First-principles data

Cr5B2P (Fmmm), Sb substituting for Cr (9-fold site), 1 in 20 by HSE06 (remark: doubtful: it includes the strain energy of another functional's geometry) => substitution energy E_sub 4.25 eV
ferroelectric orthorhombic ZrO2, In-on-Zr substitution, 1 in every 8 substituted by MACE-MPA-0 (machine-learned potential) => substitution energy E_sub 6.73 eV
BaRh4O8 (R-3m), S-on-O substitution (site 1 of 2), 1 in every 16 substituted by HSE06 (remark: doubtful: it includes the strain energy of another functional's geometry) => substitution energy E_sub 0.91 eV
Pd2AuSe3 (P-3m1), Bi-on-Au substitution, 1 in every 6 substituted by LDA (remark: doubtful: it includes the strain energy of another functional's geometry) => substitution energy E_sub -1.15 eV
LaCr4Cu3O12 (Im-3), N-on-O substitution, 1 in every 24 substituted by PBEsol => substitution energy E_sub 3.06 eV
Ba2V5O9 (P4/mmm), S-on-O substitution (site 4 of 4), 1 in every 18 substituted by PBEsol => substitution energy E_sub 4.53 eV
RuCo2PtAl4 (C2/m), Zn-on-Co substitution, 1 in every 8 substituted by r2SCAN (remark: doubtful) => substitution energy E_sub 0.80 eV
Cd3Zn2S2Se3 (Cm), I-on-Se substitution (next to 1 Cd and 3 Zn), 1 in every 9 substituted by r²SCAN+D3(BJ) => substitution energy E_sub 1.57 eV